Simulation summary

Calculations on Fe3PtNi8 in Pmmm, #47 (-1.5% isotropic strain within the (100) plane) with EAM (force field) yield an energy relative to the unstrained cell of 2.675 meV/atom and a mean in-plane stress, positive in tension of -2.647 GPa.
With DFT (LDA), we obtain for Cs2MgH2F2 in I4/mmm, #139 (uniaxially strained by +3% along [001]) an energy relative to the unstrained cell of 1.857 meV/atom and a uniaxial stress, positive in tension of 1.040 GPa.